Compound	Case	Method	Remark	Thermodynamically stable charge state for all Fermi levels in the gap of amorphous InGa₃Zn₂O₈ [e]
interstitial Zn near the interface of amorphous Al2O3 on amorphous InGa3Zn2O8	0.7 Å into the amorphous InGa3Zn2O8 from interface 2, bonded to 4 O at charge +2	HISS	one site in one model; shallow levels aren't counted; includes a wider rearrangement of the stack	2